DFT-r2SCAN predicts that Y6Nb3C8 (P-31m) has a density of 5.92 g/cm³, an energy above competing phases of 82 meV/atom, a cohesive energy of 6.63 eV/atom and a states at Fermi level of 0.26 per eV per atom.
DFT-r2SCAN predicts that ScWMo₂ (P4/nmm, no. 129) has a density of 9.95 g/cm³, an energy above competing phases of 21 meV/atom, a cohesive energy of 5.79 eV/atom and a states at Fermi level of 0.53 per eV per atom.
r2SCAN+rVV10 predicts that BiMnSbS₄ (Cmc2₁, no. 36) has a density of 5.23 g/cm³, an energy above competing phases of 8 meV/atom and a cohesive energy of 3.60 eV/atom.
DFT-r2SCAN gives GdZn₇TiV₁₅O₄₈ (P1, no. 1) a density of 4.52 g/cm³, an energy above competing phases of 24 meV/atom and a cohesive energy of 5.56 eV/atom.